Computed values

VTe4 [P4/nbm], sheet, 1 layer
functional: DFT (LDA)
computed energy band gap: 0.00 eV